Computed values

orthorhombic TbCoSi [Pnma] / r2SCAN / volume 16.7 Å³/atom
tetragonal ordered Ca7Cd0.5Zn0.5O8 [P4/mmm] / HSE06 / net moment 0.00 μB/atom
tetragonal Ni2Pd [I4/mmm], double counting: fixed, kelvin: 600 / r2SCAN+DMFT at 600 K with a fixed double counting / magnetic ions' share of the states at the poorer edge of the gap by DMFT, taken as 0 if there is no gap or a wide band sets it 0.00 %
orthorhombic Cs2LiCl3 [Cmcm] / DD-r2SCANH with spin-orbit coupling / calculated band gap 8.55 eV